{"formula": "pyrochlore yttrium digermanate", "sg": "Fd3̄m, No. 227", "case": "temperature: 300", "xc": "Boltzmann equation in r²SCAN", "direction-averaged lattice contribution to the thermal conductivity at 300 K from Boltzmann transport theory at the r2SCAN level [W/(m·K)]": 7.62, "lattice thermal conductivity along the least conductive direction at 300 K (r2SCAN) [W/(m·K)]": 7.60, "ratio of largest to smallest principal lattice thermal conductivity at 300 K from the phonon Boltzmann equation at the r²SCAN level": 1.00, "mean phonon Γ/ω at 300 K (r2SCAN BTE) [%]": 2.30, "off-diagonal fraction κOD/κL at 300 K (BTE, r2SCAN) [%]": 7.70}
{"formula": "KNaTaWO₆", "sg": "P4/mmm, No. 123", "xc": "r2SCAN", "elastic shear modulus [GPa]": 125, "Young's modulus [GPa]": 316}
{"formula": "KCo₂Al₈Si", "sg": "Cmmm, No. 65", "xc": "r2SCAN", "ΔHf [eV per atom]": -0.3}
{"formula": "CoAlO₃", "sg": "R3c, No. 161", "xc": "r²SCAN+U", "average volume per atom [Å³ per atom]": 9}
{"formula": "MnPd5", "sg": "Cmmm", "xc": "r2SCAN", "average volume per atom [Å³ per atom]": 15}
{"formula": "V2C", "sg": "Pnma", "xc": "r2SCAN", "ΔHf [eV per atom]": -0.6, "experimental value": "V2C (β, hexagonal, P63/mmc): formation enthalpy -147.4 kJ/mol (298 K)"}
{"formula": "BeGa₂SnAs₄", "sg": "I4̄2m, No. 121", "xc": "HSE06", "calculated direct band gap [eV]": 1.55}
{"formula": "RhSiSe", "sg": "Pbca, No. 61", "xc": "Meep, on r²SCAN+rVV10 with the gap of HSE06", "WGP extinction ratio at λ = 365 nm [dB]": 38.3, "optical transmittance of the wire grid at a wavelength of 365 nm [%]": 58}